Computed values

## trigonal Sc2ZrGa [P-3m1, No. 164]
r2SCAN meta-GGA results
shear modulus: 44 GPa
Young's modulus: 112 GPa

## cubic perovskite BaCrO3 [Pm-3m, No. 221]
r2SCAN meta-GGA results
formation energy: -2.58 eV/atom

## Zr2Nb3N6 [P63/mcm]
r2SCAN meta-GGA results
bulk modulus: 261 GPa

## triclinic Cs8Ta8Si8PoS39 [P1, No. 1]
HSEsol results
theoretical band gap: 1.45 eV

## (211) orthorhombic Pd2Pt3Al2 surface [Ibam, No. 72]
r2SCAN meta-GGA results
surface energy: 1.76 J/m2

## wurtzite BeTe [P63mc]
r2SCAN+rVV10 results
density-of-states mass of the electrons: 1.41 mₑ
density-of-states mass of the holes: 0.96 mₑ
electrons' least distance to the next band, among the states near their edge: 0.72 eV
electron mass in the lightest direction: 0.27 mₑ
electron mass in the heaviest direction: 1.21 mₑ
distance from the electrons' edge to the other spin's: 0.00 eV

## (100) orthorhombic YAu3 surface [Pmmn, No. 59]
r2SCAN meta-GGA results
work function: 4.14 eV

## orthorhombic Ti5N6 [Cmcm, No. 63]
r2SCAN meta-GGA results
net magnetic moment: 0.00 μB/atom

## monoclinic Cs2PtHfTe4 [P2/m, No. 10]
r2SCAN meta-GGA results
theoretical least direct gap: 0.47 eV
theoretical band gap with spin-orbit coupling: 0.31 eV

## orthorhombic LiIn9SnSe4S12 [Pmm2, No. 25]
r2SCAN+rVV10 results
net magnetic moment: 0.00 μB/atom

## trigonal KCr24S36 [P-3m1, No. 164]
r2SCAN meta-GGA results
remark: the magnetic order is undecided
net magnetic moment: 0.57 μB/atom

## tetragonal SrNiBN [P4/nmm, No. 129]
r2SCAN+rVV10 results
bulk modulus: 120 GPa